First-principles data

single Ru adatom on Ta(110) with In in a quarter of its top layer
functional: r2SCAN+rVV10
remark: the added element's arrangement is assumed
d_TS(ad–Ta), shortest, lowest-barrier hop: 2.25 Å
saddle-point height over the outermost atom of the clean surface, lowest-energy hopping path: 1.39 Å
Bader charge at the transition state for the most favourable hop: -0.71 e
magnitude of the adatom's Hirshfeld magnetic moment (spin only) at the easiest hop's transition state: 0.00 μ_B